First-principles data

With HISS, we obtain for a V_O–H pair near the Al2SiO5/GaN(0001) heterointerface (a-Al2SiO5/GaN(000-1) N-face, interface 2, 1.1 Å into the a-Al2SiO5) (remark: one site in one model; shallow levels aren't counted; the passivant doesn't stay bonded at the defect; includes a wider rearrangement of the stack; its depth differs with its charge) a stable charge with the Fermi level at the VBM of GaN of 3 e and a stable charge with the Fermi level at the CBM of GaN of 1 e.

Calculations on the reaction MoHCp(CO)3* → MoCp(CO)3* + H* on Mo(110) precovered with 11.4 O per nm² (periodic surface cell of 1.75 square nanometres) with harmonic transition-state theory on optB88-vdW//rev-vdW-DF2 (remark: the same calculation in rev-vdW-DF2 missed its lab check on clean surfaces' barriers; the layer has a lower arrangement that the search missed; may be too fast, as any rise to the separated fragments isn't counted) yield a log10 of the reaction probability per collision from the gas (300 °C, if the layer doesn't block it) of 0.0.

With r2SCAN+rVV10, we obtain for the etch step (*Ge)2(*GeF)SiF + F2(g) → (*Ge)(*GeF)SiF2 + *GeF (F2 breaking the Si-Ge back bond; Ge in place of three of the site's Si neighbours) on Si(100)-(2×1), with one F on each dimer atom (1.18 nm² cell) a length of the new Si-F bond in the product of 1.58 Å and a length of the new Ge-F bond in the product of 1.83 Å.

Calculations on F adsorbed on W(110) (10.5 F/nm² adlayer (6 per cell), weakest-bound atom in its most stable position, in the presence of the other adatoms) with rev-vdW-DF2 yield a vibrational frequency of F in the fixed host (lowest of three modes) of 167 cm⁻¹, a vibrational frequency of F in the fixed host (middle of three modes) of 281 cm⁻¹ and a vibrational frequency of F in the fixed host (highest of three modes) of 448 cm⁻¹.

Calculations on Nb on Al's site in GaAl3P4 [P-43m] (an ordered alloy) with DD-RSH-CAM yield a zero phonon line (electron capture at charge +1) of 1.49 eV, a relaxation energy (electron capture at charge +1) of 0.17 eV, a mean phonon energy (electron capture at charge +1) of 45 meV, a lower bound on the Huang Rhys factor (electron capture at charge +1) of 3.8, a classical barrier to nonradiative capture (electron capture at charge +1) of 2.54 eV and an emission peak if radiative (electron capture at charge +1) of 1.32 eV.

With hybrid DFT (HSE06), we obtain for interstitial In near the interface in model 2 of a-SiO2 on a-InGaZnO4 (distance to interface 1 = 0.6 Å, in a-SiO2, CN(O) = 6 at q = +3, CN(O) = 6 at q = +1) (remark: one site in one model; one charge is only metastable; includes a wider rearrangement of the stack; not converged with the cell's size; this method missed its lab check; includes rebonding) a vertical level above valence band of amorphous InGaZnO4 (charge +2 to +3) of 0.40 eV, a relaxation energy after the vertical transition (charge +2 to +3) of 2.63 eV and a mass-weighted displacement ΔQ between the charge states (+3/+2) of 15.6 amu^½ Å.

Calculations on an O atom (bonded to 4 In; 3.13 Å from the defect) at an O vacancy holding two H (charge +2; as one H on metal and a hydroxyl; the missing O was bonded to 4 In; nearest metals In at 1.9 Å, In at 2.4 Å, In at 2.5 Å, In at 2.9 Å and Zn at 3.5 Å) in amorphous In-Zn oxide (In:Zn = 2:1) with DFT (r2SCAN) (remark: such values missed their lab check; a learned potential made the glass; the sign means little, as η is near 1) yield a quadrupole coupling C_Q of ¹⁷O of 2.47 MHz and a field-gradient asymmetry η of 0.91.

With binary-encounter-Bethe (BEB) theory on G0W0 levels//ωB97X-D3(BJ), we obtain for gaseous MgH(NMe2) (name: (dimethylamido)hydridomagnesium) (remark: not checked against measurements) an electron-impact ionization rate coefficient (Maxwellian electrons, kT = 2 eV) of 6.8e-16 m³/s, an electron-impact ionization rate coefficient (Maxwellian electrons, kT = 3 eV) of 4.2e-15 m³/s, an electron-impact ionization rate coefficient (Maxwellian electrons, kT = 5 eV) of 2.2e-14 m³/s and an electron-impact ionization rate coefficient (Maxwellian electrons, kT = 10 eV) of 9.9e-14 m³/s.